1. NbMoV2O8 (Pmmm), -1.6% biaxial strain in the (001) plane: PBE density of electronic states g(E) within roughly 0.4 eV on either side of the Fermi level 0.508 states/eV per atom, spin polarization around the Fermi energy 56.09 %, maximum spin magnetic moment on a single atom 1.218 μB, elastic strain energy 9.676 meV atom⁻¹, mean in-plane stress σ_∥ (positive = tensile) -8.932 GPa
2. Y10Ge3Si3 (P-62m): PBEsol (remark: doubtful: the average over energy may be far from the value at the Fermi level itself, and can even change the other way) density of electronic states g(E) within roughly 0.4 eV on either side of the Fermi level 0.658 states/eV per atom